First-principles data

formula; symmetry; functional; result
YSi3; I4/mmm, #139; r2SCAN; "axial strain εa (%) at a volume strain of 1% 0.36; Δc/c (%) per 1% ΔV/V 0.28"
orthorhombic Mo2C; -; r2SCAN; "axial strain εa (%) at a volume strain of 1% 0.32; percentage b-axis strain at 1% volumetric strain 0.35; Δc/c (%) per 1% ΔV/V 0.33"
Pd2Si; Pnma, #62; r2SCAN; "axial strain εa (%) at a volume strain of 1% 0.33; percentage b-axis strain at 1% volumetric strain 0.41; Δc/c (%) per 1% ΔV/V 0.27"
Au2YSi2; I4/mmm, #139; r2SCAN; "axial strain εa (%) at a volume strain of 1% 0.40; Δc/c (%) per 1% ΔV/V 0.20"
epsilon-Fe2N-type W2C; -; r2SCAN; "axial strain εa (%) at a volume strain of 1% 0.35; Δc/c (%) per 1% ΔV/V 0.29"
MnCN2; R-3m, #166; r2SCAN; "axial strain εa (%) at a volume strain of 1% 0.47; Δc/c (%) per 1% ΔV/V 0.07"
Cd4TeSe3; Pmm2; r2SCAN+rVV10; "axial strain εa (%) at a volume strain of 1% 0.32; percentage b-axis strain at 1% volumetric strain 0.33; Δc/c (%) per 1% ΔV/V 0.35"
eta-TiNi3; P63/mmc; r2SCAN; "axial strain εa (%) at a volume strain of 1% 0.34; Δc/c (%) per 1% ΔV/V 0.32"
LaCrAsO; P4/nmm; r2SCAN; "axial strain εa (%) at a volume strain of 1% 0.25; Δc/c (%) per 1% ΔV/V 0.49"
1T-VS2; P-3m1; r2SCAN+rVV10; "axial strain εa (%) at a volume strain of 1% 0.13; Δc/c (%) per 1% ΔV/V 0.75"
MnC4N6; P42/mnm, #136; r2SCAN; "axial strain εa (%) at a volume strain of 1% 0.58; Δc/c (%) per 1% ΔV/V -0.15"
Al3Ni5; Cmmm, #65; r2SCAN; "axial strain εa (%) at a volume strain of 1% 0.35; percentage b-axis strain at 1% volumetric strain 0.32; Δc/c (%) per 1% ΔV/V 0.33"
RuLu3O7; Amm2, #38; r2SCAN; "axial strain εa (%) at a volume strain of 1% 0.22; percentage b-axis strain at 1% volumetric strain 0.17; Δc/c (%) per 1% ΔV/V 0.61"
TlYbS2; R-3m; r2SCAN; "axial strain εa (%) at a volume strain of 1% 0.32; Δc/c (%) per 1% ΔV/V 0.35"
Y2Si2O7; P21/m, #11; r2SCAN; "axial strain εa (%) at a volume strain of 1% 0.38; percentage b-axis strain at 1% volumetric strain 0.26; Δc/c (%) per 1% ΔV/V 0.31"
As2SeS2; P21/c; r2SCAN+rVV10; "axial strain εa (%) at a volume strain of 1% 0.72; percentage b-axis strain at 1% volumetric strain 0.29; Δc/c (%) per 1% ΔV/V -0.02"